Calculated properties

formula; space group; system; functional; result
InGa5SbAs5; P3m1; (0001) biaxial strain, ε = +2%; r2SCAN; volume 25.5 Å³ per atom
ordered Hg0.5Zn0.5Se0.5Te0.5; R3m; -; PBE; "lattice constant a 4.401 Å; lattice constant c 21.44 Å; density 6.546 g/cm³; mean distance to the nearest neighbour 2.586 Å; shortest distance from Te to its first shell of neighbours 2.686 Å; longest distance from Te to its first shell of neighbours 2.844 Å"
Ti3NbCo8; P-4m2; -1% uniaxial strain along [110]; PBE; density of states within about 0.4 eV of the Fermi level 1.406 states/eV per atom
Pt6GeSi2; P-6; -; PET-OMAD-S (machine-learned potential); "elastic constant C44 75.53 GPa; Poisson's ratio (Hill average) 0.402; longitudinal speed of sound in a polycrystal 4.116 km/s; transverse speed of sound in a polycrystal 1.667 km/s; elastic Debye temperature 230.0 K"
Sr3HfTi2O9; P4/mmm; (110) biaxial strain, ε = +1.6%; r2SCAN; "energy relative to the unstrained cell 6.923 meV/atom; mean in-plane stress, positive in tension 5.601 GPa"
high tridymite (SiO2); -; shear strain of +1.5% between the [0001] and [1-100] directions; non-SCC DFTB (tight binding); "energy relative to the unstrained cell 0.541 meV/atom; shear stress 0.713 GPa"
Pt2In3; P-3m1; -; PET-MAD-S 1.6 (machine-learned potential); volume 20.1 Å³ per atom
CrNbO4; Imm2; -; PBE; "density 3.245 g/cm³; mean distance to the nearest neighbour 1.884 Å; lattice constant a 3.889 Å; lattice constant b 5.807 Å; lattice constant c 9.468 Å; mean distance from the Cr site to its 5 nearest neighbours 1.940 Å"